| crystal | space group | case | functional | remark | result |
|---|---|---|---|---|---|
| monoclinic HfO2 | - | Cu-for-Hf substitution (Cu_Hf), spin-polarized, total moment 2 μB at charge state -1 and 1 μB at charge state -2, not the lowest-energy structure but a metastable one at charge state -2 | DFT (r2SCAN) | the spin is unsure; the host also self-traps holes; such values missed their lab check | FWHM at 0 K of the luminescence from hole capture by a centre of charge -2 0.46 eV |
| HfCl4 on the (101) surface of α-cristobalite SiO2 carrying 4.9 Si–H groups per nm² | - | not dissociated, surface concentration 0.61E14 cm-2 | ωB97M-V//r²SCAN+rVV10 | not checked against measurements | energy of adsorption, negative when adsorption is favorable -0.45 eV |
| the gas-phase ligand exchange Al(C2H5)3 + AlH3 → AlH(C2H5)2 + AlH2(C2H5) | - | - | ωB97M-V//ωB97X-D3(BJ) | not checked against measurements | enthalpy change at 298 K from the separated reactants to the singlet activated complex of step 2 of 2 -62.1 kJ mol⁻¹ |
| Al/Rh-terminated RhAl(110) with adsorbed RhH(PF3)2 | - | - | r²SCAN+rVV10//rev-vdW-DF2 | the same calculation in rev-vdW-DF2 missed its lab check | formation energy (reference phases: Rh(s), HF(g), PH3(g), H2(g)) -6.32 eV |
| amorphous InGaZnO4 of low density (4.75 g/cm³) | - | O atom (bonded to 1 In and 2 Zn; 3.08 Å from the defect) at an O vacancy holding one H (charge -1; as H on metal; the missing O was bonded to 1 In and 2 Ga; nearest metals Ga at 1.6 Å, Ga at 1.8 Å, In at 2.3 Å, Zn at 3.2 Å and Zn at 3.2 Å) | DFT (r2SCAN) | not checked against measurements; a learned potential made the glass; metals trap two of the electrons, and in HSE06 such forms are almost never as stable as charge +1; without the cell's charged background, about 0.2 eV higher per unit of positive charge; with the core hole its sign may differ | O 1s binding energy shift in the initial-state approximation, relative to the O mean in the pristine film -0.39 eV; defect-induced initial-state shift in the O 1s binding energy of the same atom -0.02 eV |
| hydrogen-covered germanium (001) 2×1 surface | - | reaction SiH2Cl2(g) + H* → SiH2Cl* + HCl(g) (exchange with a surface group; the two bonds swap partners) at a surface Ge atom, 2.56 nm² surface cell | transition-state theory on RPBE//r²SCAN+rVV10 | not checked against measurements | log10 of the rate in s⁻¹ per unoccupied site for gas-phase reactant at 1 Torr crossing the barrier at 300 °C -16.5; log10 of the rate in s⁻¹ per unoccupied site for gas-phase reactant at 1 Torr crossing the barrier at 400 °C -13.6; log10 of the rate in s⁻¹ per unoccupied site for gas-phase reactant at 1 Torr crossing the barrier at 500 °C -11.5 |
| the gas-phase dissociative electron attachment e⁻ + Hf(MeCp)(NMe2)3 → Hf(NMe2)3 + MeCp⁻ | - | - | PBE0-D3(BJ)//ωB97X-D3(BJ) | not checked against measurements | thermodynamic energy threshold E_thr at 0 K 2.62 eV |
| gaseous RuOCl3⁺ | - | triplet, cation of: trichlorooxoruthenium | ωB97X-D3(BJ) | - | ruthenium–oxygen distance 1.614 Å; distance from the ruthenium centre to a ligand chlorine atom 2.133 Å; Cl–Ru–Cl angle 105 °; chlorine–ruthenium–oxygen angle 114 ° |
| Si(110) surface with each outermost Si atom capped by one H atom | - | Hf atom (in Cl3Hf; bonded to 3 Cl, and to Si of the surface) of the adsorbed product of the step Si-H* + HfCl4 → Si-HfCl3* + HCl, coverage = 0.80/nm2 | r²SCAN on r²SCAN+rVV10 geometries | the product may have lower forms | ground-state Bader charge of Hf 2.11 e |
| the gas-phase dissociative ionization e⁻ + i-C3F7OCH3 → CH3OCFCF3⁺ + CF3 + 2 e⁻ | - | parent molecule: heptafluoroisopropyl methyl ether | PBE0-D3(BJ)//ωB97X-D3(BJ) | - | thermodynamic energy threshold E_thr at 0 K 11.01 eV |
| alpha-Al2O3 | R-3c | vacancy of Al, charge +2, spin 3/2, about C1 symmetry, nucleus: Al with 6 O at 1.82 to 2.00 Å, 3.49 Å from the atom with the most spin | r²SCAN on HSE06 geometries | a lower, rearranged state exists; the state is in doubt; the sign means little, as η is near 1 | quadrupole coupling constant C_Q(²⁷Al) -2.96 MHz |
| free-standing (001) slab of polar orthorhombic (Pca21) ZrO2 with 4 cation layers | - | c as polar axis, F⁻ bound to the positive polar surface and F on O sites of the negative one, areal density 1 per 27 Å² each | one-shot HSE06 on r²SCAN+rVV10 orbitals and geometries | not checked against measurements; the k-mesh can miss a band edge | ionisation energy of the positively polarised face 7.00 eV; ionization energy (IE) at the face with negative polarization charge 8.13 eV; χ (P⁺ surface) 2.24 eV; electron affinity χ of the negatively poled surface 3.36 eV; calculated bandgap (counting any surface states) 4.77 eV |
| β-Si3N4(0001) with 6.0 NH2 and 6.0 NH per nm² | - | band of the rock of NH2 bonded to Si (one mode per cell) at the reacting site after the step N-H* + SiMe3Cl → N-SiMe2Cl* + CH4, 1.5 nm² cell | r²SCAN+rVV10 | not checked against measurements; the product may have lower forms; less sure, as it couples to atoms that were held | surface-normal component of the infrared intensity per cell 3.7 km/mol |
| gas-phase reaction Zr(NMe2)3(OiPr) → Zr(NMe2)3 + OiPr | - | - | a collision-limit estimate on r²SCAN-D4//PBE0-D3(BJ) | not checked against measurements | log10 k_∞ (s⁻¹), upper bound, 200 °C -32.4; log10 k_∞ (s⁻¹), upper bound, 300 °C -23.3; log10 k_∞ (s⁻¹), upper bound, 400 °C -17.0 |
| clean arsenic-terminated silicon (001) surface, 2×1 | - | reaction Bi (adatom) + As (top layer) → Bi (top layer) + As (adatom) (an adatom's exchange into the top layer), 2.36 nm² surface cell | HSE06-D3(BJ)//r²SCAN+rVV10 | not checked against measurements | net energy change on reaction, ΔE 0.67 eV; reaction energy to the product at the most stable site found 0.57 eV |
| intermediate in the gas-phase formation of TaBr4Cl and Al(CH3)2Br from TaBr5 and Al(CH3)2Cl via ligand exchange | - | singlet, both breaking and forming bonds present | ωB97M-V//ωB97X-D3(BJ) | not checked against measurements | enthalpy minus the summed enthalpies of the isolated reactants, all at 298 K -95.1 kJ mol⁻¹ |
| gas-phase dissociative ionization e⁻ + CuCl(py) → CuCl⁺ + pyridine + 2 e⁻ | - | py: pyridine | ωB97M-V//ωB97X-D3(BJ) | not checked against measurements | thermodynamic energy threshold E_thr at 0 K 11.89 eV |
| a-Al2O3/a-SiO2 stack | - | O vacancy (charge 0; 5.9 Å into the amorphous SiO2 from the interface; nearest its centre are Si at 1.4 Å, Si at 1.5 Å and O at 2.4 Å) in a stack | PBEsol on HSE06 geometries | atoms' shifts narrowly missed their lab check; one small model of the interface | defect-induced Si 2p core-level binding-energy shift without final-state effects, for an individual atom 1.4 Å from the defect centre -0.12 eV; defect-induced Si 2p core-level binding-energy shift without final-state effects, for an individual atom 1.5 Å from the defect centre -0.04 eV; change in O 1s binding energy on introducing the defect (initial-state model, 2-atom average at 2.4 Å from the defect centre) 0.03 eV; change in O 1s binding energy on introducing the defect (initial-state model, 2-atom average at 2.5 Å from the defect centre) 0.06 eV; defect-induced O 1s core-level binding-energy shift without final-state effects, for an individual atom 2.8 Å from the defect centre -0.01 eV; defect-induced O 1s core-level binding-energy shift without final-state effects, for an individual atom 2.9 Å from the defect centre -0.15 eV |
| non-crystalline In-Ga oxide of metal composition In:Ga = 2:1 | - | O atom (bonded to 3 In and 1 Ga; 2.71 Å from the defect) at interstitial H (charge -1; as H on metal; nearest metals Ga at 1.5 Å, Ga at 2.6 Å, Ga at 2.9 Å, In at 2.9 Å and In at 3.3 Å) | DFT (r2SCAN) | not checked against measurements; a learned potential made the glass; usually not the lowest form at this charge; includes a lasting rearrangement of the glass; without the cell's charged background, about 0.2 eV higher per unit of positive charge; with the core hole its sign may differ | O 1s binding energy shift in the initial-state approximation, relative to the O mean in the pristine film 0.32 eV; defect-induced initial-state shift in the O 1s binding energy of the same atom 0.04 eV |
| In2O3 with an amorphous structure | - | In atom (bonded to 5 O; 3.17 Å from the defect) at interstitial H (charge -1; as a hydroxyl; nearest metals In at 2.5 Å, In at 2.5 Å, In at 2.6 Å, In at 2.8 Å and In at 2.8 Å) | HSE06 on r²SCAN geometries | such values missed their lab check, which had only other elements; a learned potential made the glass; it may ionize in a larger cell; metals trap two of the electrons, and in HSE06 such forms are almost never as stable as charge +1; includes a lasting rearrangement of the glass | ¹¹⁵In quadrupole coupling C_Q (eQV_zz/h) 160 MHz |
| isolated neutral Mn–Os diatomic system | - | b = 0 trajectory on the lowest electronic state found, as a function of relative translational energy | scalar-relativistic CCSD(T) | not checked against measurements; lacks spin-orbit coupling, which matters here; less sure, as one determinant describes the pair poorly | classical turning point at 3 eV 1.657 Å; classical turning point at 10 eV 1.465 Å |
| surface reaction NH2_ads → NH_ads + H_ads on single-crystal W(110) | - | - | RPBE//rev-vdW-DF2 | - | activation energy from the adsorbed reactant 0.66 eV |
| gas-phase formation of Pt(C2H5)Cl(CO)2 and Zn(C2H5)Cl from PtCl2(CO)2 and Zn(C2H5)2 via ligand exchange | - | - | transition-state theory with Eckart tunneling on PW6B95-D3(BJ)//ωB97X-D3(BJ) | not checked against measurements | log10 k at 100 °C (high-pressure limit, k in cm³ molecule⁻¹ s⁻¹) -18.7; log10 k at 200 °C (high-pressure limit, k in cm³ molecule⁻¹ s⁻¹) -18.1; log10 k at 300 °C (high-pressure limit, k in cm³ molecule⁻¹ s⁻¹) -17.7; log10 k at 400 °C (high-pressure limit, k in cm³ molecule⁻¹ s⁻¹) -17.4 |
| Rh(acac)3 adsorbed on Rh(111) | - | acac: acetylacetonate | r²SCAN+rVV10//rev-vdW-DF2 | the same calculation in rev-vdW-DF2 missed its lab check; the slab's lower magnetic state isn't used | E_ad (negative = bound) -3.27 eV; formation energy (reference phases: Rh(s), CH4(g), H2O(g), H2(g)) 15.36 eV |